asymmetric 48.2° grain boundary (5 -7 1)/(-1 -1 1) (Σ15) in fluorite NiSi2 by PBEsol + Landauer transport (remark: the same calculation in r2SCAN missed its lab check on pure metals' clean boundaries; a form of nearly equal energy has another resistance) => RA product 3.18 fΩ m², average probability that an electron coming from the (5 -7 1) grain is reflected 64.6 %, average probability that an electron coming from the (-1 -1 1) grain is reflected 66.4 %, Landauer conductance per unit area 0.2056 ×10¹⁵ S/m²
(10-12) symmetric tilt grain boundary about the [1-210] axis in hcp Re by PBEsol + Landauer transport (remark: the same calculation in r2SCAN missed its lab check) => RA product 0.600 fΩ m², mean electron reflectance 44.8 %, Landauer conductance per unit area 0.7460 ×10¹⁵ S/m²
asymmetric 61.9° grain boundary (1 -5 5)/(-7 -1 1) (Σ17) in CsCl-type RhAl by PBEsol + Landauer transport (remark: the same calculation in r2SCAN missed its lab check on pure metals' clean boundaries; a form of nearly equal energy has another resistance) => RA product 5.82 fΩ m², average probability that an electron coming from the (1 -5 5) grain is reflected 70.8 %, average probability that an electron coming from the (-7 -1 1) grain is reflected 73.8 %, Landauer conductance per unit area 0.1241 ×10¹⁵ S/m²
C11b MoSi₂(110)/H/C11b MoSi₂(110) junction with 7.1 H atoms/nm², listed from the bottom up, close-packed rows parallel by PBEsol + Landauer transport (remark: the same calculation in r2SCAN missed its lab check on sharp joins of pure metals; an idealized interface; sensitive to the cell, as the crystal has few channels; a lower structure may exist) => RA product 12.9 fΩ m², mean electron reflectance 61.1 %, Landauer conductance per unit area 0.04717 ×10¹⁵ S/m²
[001] symmetric tilt grain boundary Σ17(410) of fcc aluminum by LAK + Landauer transport (remark: the same calculation in r2SCAN missed its lab check) => RA product 0.330 fΩ m², mean electron reflectance 32.0 %, Landauer conductance per unit area 0.9701 ×10¹⁵ S/m²
hcp Ru(0001) / 4 atomic planes of hcp Ti(0001) / hcp Ru(0001) junction, listed from the bottom up, matched at 16:13:16 surface cells, strained by up to 1.5%, each crystal's close-packed rows turned from the last one's by 14° then 14° by LAK + Landauer transport (remark: the same calculation in r2SCAN missed its lab check on sharp joins of pure metals; an idealized interface) => RA product 1.90 fΩ m², mean electron reflectance 76.2 %, Landauer conductance per unit area 0.4007 ×10¹⁵ S/m²
the antiphase boundary on (0 0 1) with displacement vector 1/2[1 -1 0] in L12 Al3Sc by r2SCAN + Landauer transport (remark: this method missed its lab check on pure metals' clean boundaries) => RA product 1.72 fΩ m², mean electron reflectance 49.9 %, Landauer conductance per unit area 0.2910 ×10¹⁵ S/m²
the hcp Ru(0001) / 12.3 Cl atoms per nm² / hcp Ru(0001) junction, listed from the bottom up, close-packed rows parallel by r2SCAN + Landauer transport (remark: this method missed its lab check on sharp joins of pure metals; an idealized interface; tunneling, so only an order of magnitude) => RA product 254 fΩ m², mean electron reflectance 99.8 %, Landauer conductance per unit area 0.003932 ×10¹⁵ S/m²
bcc Mo(110) / Pnma Ru2Si(010) junction, listed from the bottom up, matched at 11:2 surface cells, strained by up to 0.4%, each crystal's close-packed rows turned from the last one's by 6° by r2SCAN + Landauer transport (remark: this method missed its lab check on sharp joins of pure metals; an idealized interface; may not be converged; it has moments that may be an artifact) => RA product 1.46 fΩ m², ⟨R⟩ for electrons impinging from the bottom Mo lead 66.0 %, mean electron reflection probability, upper Ru₂Si side 48.0 %, Landauer conductance per unit area 0.3914 ×10¹⁵ S/m²
bcc Mo(001) / Si-terminated C11b MoSi2(001) junction, listed from the bottom up, strained by up to 0.8%, close-packed rows parallel by PBEsol + Landauer transport (remark: the same calculation in r2SCAN missed its lab check on sharp joins of pure metals; an idealized interface; may not be converged; sensitive to the cell, as the crystal has few channels) => RA product 8.93 fΩ m², ⟨R⟩ for electrons impinging from the bottom Mo lead 93.8 %, mean electron reflection probability, upper MoSi₂ side 46.2 %, Landauer conductance per unit area 0.07842 ×10¹⁵ S/m²
APB with fault vector 1/2[1 -1 1] lying on (3 1 0) in IrAl of the CsCl type by PBEsol + Landauer transport (remark: the same calculation in r2SCAN missed its lab check on pure metals' clean boundaries) => RA product 3.13 fΩ m², mean electron reflectance 51.2 %, Landauer conductance per unit area 0.1633 ×10¹⁵ S/m²
fcc-Ir(111)/CsCl-structured NiAl(110) heterointerface, listed from the bottom up, matched at 13:7 surface cells, strained by up to 1.4%, close-packed rows parallel by PBEsol + Landauer transport (remark: the same calculation in r2SCAN missed its lab check on sharp joins of pure metals; an idealized interface) => RA product 0.742 fΩ m², ⟨R⟩ for electrons impinging from the bottom Ir lead 65.1 %, mean electron reflection probability, upper NiAl side 34.8 %, Landauer conductance per unit area 0.6727 ×10¹⁵ S/m²
the bcc W(110) / 7 atomic planes of bcc Ta(110) / bcc W(110) junction, listed from the bottom up, strained by up to 2.7%, close-packed rows parallel by PBEsol + Landauer transport (remark: the same calculation in r2SCAN missed its lab check on sharp joins of pure metals; an idealized interface) => RA product 1.14 fΩ m², mean electron reflectance 49.9 %, Landauer conductance per unit area 0.4389 ×10¹⁵ S/m²
the C40 TaSi2(0001) / 3.4 O atoms per nm² / C40 TaSi2(0001) junction, listed from the bottom up, close-packed rows parallel by PBEsol with spin–orbit coupling + Landauer transport (remark: the same calculation in r2SCAN missed its lab check on sharp joins of pure metals; an idealized interface) => RA product 2.26 fΩ m², mean electron reflectance 43.4 %, Landauer conductance per unit area 0.1920 ×10¹⁵ S/m²
the Σ19 (331)[1-10] symmetric tilt grain boundary in rock-salt TiN by r2SCAN + Landauer transport (remark: this method missed its lab check on pure metals' clean boundaries; may not be converged) => RA product 0.907 fΩ m², mean electron reflectance 53.8 %, Landauer conductance per unit area 0.5935 ×10¹⁵ S/m²
Σ9(221) boundary between two fcc Au grains tilted symmetrically about [1-10] by LAK + Landauer transport (remark: the same calculation in r2SCAN missed its lab check) => RA product 0.333 fΩ m², mean electron reflectance 22.6 %, Landauer conductance per unit area 0.6785 ×10¹⁵ S/m²